When a C atom (bonded to 3 H and C; C-C 1.48 Å) of intact adsorbed acetone on pristine α-Al₂O₃(0001) (coverage 0.73 per nm²) is calculated with r²SCAN on r²SCAN+rVV10 geometries, the atoms-in-molecules (AIM) charge on C in the ground state is -0.08 e, the C Bader charge (core-hole state, incl. hole charge) is -1.15 e and the ΔN_Bader of the adsorbate (core-hole state minus ground state, overestimates charge transfer) is 0.15.
When In-O cleavage by HCl(aq) in a model of In silicate (cluster: [In(OH)₃-OSi(OH)₃]⁻) (3 further explicit waters, etchant at 1 mol/L, its parts already together, a path on which the metal first binds the new group) is calculated with LC-ωPBE-D3(BJ)/SMD//B3LYP-D4 (remark: this method missed its lab check; the change with temperature is unreliable; the metal has fewer neighbors than in many solids, so may react far more easily than its film; the metal may hold too few waters; ωB97M-V's barriers on metals are below measured ones; forms with a further bridge, which can be much lower, were left out), the log10(k_Eyring/s⁻¹) per bond at 80 °C with 1 mol/L pre-associated etchant is 8.1.
When the reaction Mo(PhEt)* + O* → Mo(cyclo[C(CHCH3)CHCHCHCHCH])* + OH* on Mo(110) (PhEt: ethylbenzene) is calculated with optB88-vdW//rev-vdW-DF2 (remark: the same calculation in rev-vdW-DF2 missed its lab check), the transition-state energy relative to the separately adsorbed reactants is 1.33 eV.
We ran r²SCAN+rVV10 on CO on unpassivated, bare Rh(111) (coverage 1.01 per nm², intact) and found that its shortest bond from adsorbate C to surface Rh is 2.06 angstrom and its largest adsorption-induced change in C-O bond length is 0.056 angstrom.
When initially bare β-Si3N4(10-10), after replacing 1.5 N per nm² by 3 Cl each (1.32 nm² cell) is calculated with HSE06//r²SCAN+rVV10 (remark: a rebuilt layer, which a real surface needn't reach), the vacuum-level shift ΔE_vac from the unmodified surface, with the slab-interior potential as reference is -0.07 eV.
When the reaction CH2CHCHCH* → CHCHCHCH* + H* on N/Ti-terminated TiN(100) is calculated with rev-vdW-DF2 (remark: this method missed its lab check), the E_TS − E_IS, with the adsorbed reactant as initial state is 1.41 eV.
When Re_Si in diamond cubic elemental silicon (Fd3̄m) (in its lowest form at each charge) is calculated with DD-r²SCAN, the (0/-1) CTL above the VBM is 0.42 eV, the pressure coefficient of the (0/-1) transition level relative to the valence band maximum is -8 meV/GPa and the pressure coefficient of the (0/-1) transition level relative to the conduction band, as depth below the CBM is -9 meV/GPa. Experimentally, Si (Fd-3m) has a defect level below the conduction band of 0.07 eV (single crystal, for Re, acceptor, DLTS).
We ran HSE06 on r²SCAN geometries on an O atom (neighbours Zn at 2.04 Å (which has 5 O), In at 2.06 Å (4 O), In at 2.09 Å (6 O); 2.65 Å from the defect) at an O vacancy (charge +1; the missing O was bonded to 1 In, 1 Ga and 2 Zn; nearest metals Ga at 1.8 Å, In at 2.0 Å, Zn at 2.6 Å, Zn at 2.8 Å and Zn at 2.9 Å) in In-Ga-Zn oxide (amorphous, 3:1:2 metal atomic ratio) (remark: a learned potential made the glass; the structure isn't a minimum in HSE06; this form is never the stable one in HSE06) and found that its spin-up minus spin-down s-electron count in the atomic PAW sphere is 0.008 electrons and its α minus β p-electron population in the atom's PAW sphere is 0.107 electrons.